DFT results

[DFT-PBEsol] Hf2O8SiZr (Amm2): effective mass of electrons = 1.14 m₀
[DFT-PBEsol] hexagonal CdTe (P6_3mc), uniaxial [1-100] strain of +0.5%: effective mass of electrons = 0.06 m₀; vs measured: unstrained CdTe (F-43m): electron mass 0.11 m_e (298 K)
[DFT-r2SCAN] rhombohedral BiAlO3 (R3c), -2.25% biaxial strain in the (0001) plane, other dimensions held: effective mass of electrons = 0.35 m₀
[DFT-PBEsol] α-B (R-3m), +1.2% shear strain between [1-100] and [0001] (remark: doubtful): effective mass of electrons = 0.73 m₀; vs measured: unstrained B (β-rhombohedral, R-3m): electron mass 4.5 m_e